DFT results

La2YLuO6 in No. 6 | DFT-PBE | distance from lutetium to the closest atom in its first coordination shell 2.183 Å | longest Lu–neighbour distance in the first coordination sphere 2.370 Å
GeSb2Te4 (GST124) in No. 166 | MACE-MPA-0 (machine-learned potential) | volume 30.4 A^3/atom
Ba2TiSnO6 in P4/mmm, at 4 GPa | DFT-PBEsol | computed min. direct gap 3.018 eV
Pb2Si3C5 in No. 156 | LAK | computed bandgap energy 0.55 eV
ordered PbGeSeTe0.5S0.5 in No. 6 | DFT-PBE (remark: doubtful: it includes the strain energy of another functional's geometry) | E_f -0.28 eV/atom
Sr2HfTiO6 in P4/m, +1.5% biaxial strain in the (001) plane | DFT-PBE | unit-cell parameter a 5.752 Å | lattice constant c 4.050 Å | density ρ 6.166 g/cc | nearest-neighbor distance averaged over all atoms 2.147 Å | distance from hafnium to the closest atom in its first coordination shell 2.025 Å | longest Hf–neighbour distance in the first coordination sphere 2.098 Å
SrPbTi2O6 in No. 123, (001) biaxial strain, ε = -0.5% | MACE-MPA-0 (machine-learned potential) | volume 12.3 A^3/atom
MnNi2Zn in No. 47, [010]–[100] shear strain: +4.5% | DFT-PBE | total magnetic moment per atom 1.08 Bohr magnetons per atom